Computed values

Compound  Symmetry  Theory  Interband imaginary permittivity ε″ at 0.5 eV  Interband imaginary permittivity ε″ at 0.75 eV  Interband imaginary permittivity ε″ at 1 eV  Interband imaginary permittivity ε″ at 1.25 eV  Interband imaginary permittivity ε″ at 1.5 eV  Interband imaginary permittivity ε″ at 2 eV
AlZn3Ca2  No. 8  DFT-r2SCAN  58  49  43  30  28  23